DFT results

We ran r2SCAN+rVV10 on a (110) slab of Cs2UO4 (cesium uranate) (Pnma, No. 62) (remark: perhaps lowered by a distortion) and found that its surface energy per unit area is 0.40 J/m^2.
We ran DFT (r2SCAN) on a (10-10) slab of Ti6TaRu7 (R-3, No. 148) and found that its surface energy per unit area is 2.84 J/m^2.
When a (40-41) slab of Zr4W3Re5 (R-3m, No. 166) is calculated with DFT (r2SCAN), the surface energy per unit area is 3.05 J/m^2.
When the (101) surface of NaCu4Cd2ZnGa4 (P4/mbm) is calculated with DFT (r2SCAN), the surface energy per unit area is 0.85 J/m^2.
We ran r2SCAN+rVV10 on a (102) slab of LiSrSb (Pnma, No. 62) (remark: perhaps lowered by a distortion) and found that its surface energy per unit area is 0.76 J/m^2.
We ran DFT (r2SCAN) on the (21-30) surface of Ti2CoAl3 (P63/mmc) and found that its surface energy per unit area is 1.94 J/m^2.
When a (331) slab of NaLi15O8 (F-43m, No. 216) is calculated with DFT (r2SCAN), the surface energy per unit area is 0.67 J/m^2.
When a (001) slab of MgScInS4 (Imma, No. 74) is calculated with r2SCAN+rVV10, the surface energy per unit area is 0.68 J/m^2.
We ran DFT (r2SCAN) on a (001) slab of Cu2NiGe (Pmmn, No. 59) (no spin) and found that its surface energy per unit area is 1.32 J/m^2.
When a (102) slab of Mn2Fe3O2 (I4/mmm, No. 139) is calculated with DFT (r2SCAN), the surface energy per unit area is 1.86 J/m^2.
We ran r2SCAN+rVV10 on a (001) slab of LiCaAs (Pnma, No. 62) and found that its surface energy per unit area is 1.00 J/m^2.
When a (101) slab of MnSbS2Br (C2/m, No. 12) is calculated with r2SCAN+rVV10, the surface energy per unit area is 0.35 J/m^2.
When the (110) surface of FeBeSi (I4mm) (no spin) is calculated with DFT (r2SCAN), the surface energy per unit area is 2.22 J/m^2.
We ran r2SCAN+rVV10 on the (101) surface of CdF2·2H2O (I-4m2) and found that its surface energy per unit area is 0.44 J/m^2.
When a (001) slab of SrIr2As2 (I4/mmm, No. 139) is calculated with r2SCAN+rVV10, the surface energy per unit area is 0.82 J/m^2.
When a (111) slab of Zr14NbAg2Hg2Sn (P4_2/m, No. 84) is calculated with r2SCAN+rVV10, the surface energy per unit area is 2.08 J/m^2.
When the (10-10) surface of 4H-SiC (P63mc) is calculated with DFT (r2SCAN), the surface energy per unit area is 3.17 J/m^2. Experiment gives SiC (phase not stated) a mean surface energy of 2.8 J/m² (ceramic).
We ran DFT (r2SCAN) on a (112) slab of Mg4(SO4)3(SeO4) (P-4m2, No. 115) and found that its surface energy per unit area is 0.84 J/m^2.
When the (11-23) surface of In4AlAs5 (R3m) is calculated with r2SCAN+rVV10 (remark: may be polar), the surface energy per unit area is 0.85 J/m^2.
When the (101) surface of TbNiIrAs2 (P4/nmm) (no spin) is calculated with DFT (r2SCAN), the surface energy per unit area is 1.07 J/m^2.
We ran DFT (r2SCAN) on a (10-12) slab of Hf3Nb4N8 (P6_3/mmc, No. 194) and found that its surface energy per unit area is 2.46 J/m^2.
When a (10-10) slab of Zr2O2Te (P-3m1, No. 164) is calculated with DFT (r2SCAN) (remark: perhaps lowered by a distortion), the surface energy per unit area is 0.27 J/m^2.
When a (001) slab of Cs2GeSe3 (C2/m, No. 12) is calculated with DFT (r2SCAN), the surface energy per unit area is 0.16 J/m^2.
When a (31-2) slab of ZrTaVCo3Sn2Bi (Cm, No. 8) (no spin) is calculated with DFT (r2SCAN) (remark: may be polar), the surface energy per unit area is 1.98 J/m^2.